Computed values

chalcopyrite ZnSnAs2, tungsten-on-zinc substitution (WZn), 10% W substitution by LDA => calculated HOMO-LUMO gap 0.000 eV
Cs4CdZnPb2 (space group C2/m), neutral Cd vacancy, 32-atom cell by r2SCAN => calculated HOMO-LUMO gap 0.106 eV
Ag2CdGeSe2Te2 (space group Fmm2, No. 42), arsenic-on-tellurium substitution (AsTe), 1 out of 8 by r2SCAN+D3(BJ) => calculated HOMO-LUMO gap 0.000 eV
CdHg5SeTe5 (space group P1, No. 1) by PBEsol+D3(BJ) => calculated HOMO-LUMO gap 0.000 eV
Cu2ZnSnS4 (space group I-4), I substituting for S, 1 in 16 by PBEsol => calculated HOMO-LUMO gap 0.000 eV
Na2ZnSn2S6 (space group Fdd2, No. 43), antimony-on-tin substitution (SbSn), 1 out of 8 by PBEsol+D3(BJ) => calculated HOMO-LUMO gap 0.000 eV
ilmenite-type ZnSnO3 (space group R-3), Cu substituting for Sn, 1 in 8 by r2SCAN0 => calculated HOMO-LUMO gap 0.000 eV, total spin moment ms of the cell 1 μ_B, maximum atom-resolved spin moment 0.981 μ_B
Li7TaO6 (space group R3), In substituting for Li (site 1 of 3), 1 in 14 by HSE06 => calculated HOMO-LUMO gap 2.953 eV
In7GaP7Sb (space group Cm, No. 8), neutral phosphorus vacancy (VP) (site 4 of 7), 32-atom simulation cell by r2SCAN => calculated HOMO-LUMO gap 0.000 eV
Chevrel-phase Mo3Te4 by HSE06 (remark: doubtful) => calculated HOMO-LUMO gap 0.135 eV
ordered MoS0.5Te1.5 (space group P3m1, No. 156), neutral molybdenum vacancy (VMo) (site 4 of 4), 36-atom simulation cell by TM => calculated HOMO-LUMO gap 0.000 eV
ScZn2BiO6 (space group R3, No. 146), neutral scandium-on-zinc antisite (ScZn) (site 1 of 2), 40-atom simulation cell by r2SCAN50 => calculated HOMO-LUMO gap 3.805 eV, total spin moment ms of the cell 1 μ_B, maximum atom-resolved spin moment 0.211 μ_B
Mg3Cd3S4Te2 (space group P3m1, No. 156), arsenic-on-tellurium substitution (AsTe) (next to 3 Cd and 1 Mg), 1 out of 8 by PBEsol (remark: doubtful: the moment doesn't fit the electron count, so bands are partly filled on this k-mesh) => calculated HOMO-LUMO gap 0.000 eV
Rb2In2As2O (space group C2/m, No. 12), nitrogen-on-oxygen substitution (NO), 1 out of 4 by optPBE-vdW => calculated HOMO-LUMO gap 0.000 eV
Pb4CdTe5 (space group C2/m), Bi substituting for Pb (site 2 of 2), 1 in 12 by PBEsol => calculated HOMO-LUMO gap 0.000 eV
Sc2GeSb2Te7 (space group P-3m1), Br substituting for Te (next to 3 Sc), 1 in 21 by MGGAC => calculated HOMO-LUMO gap 0.000 eV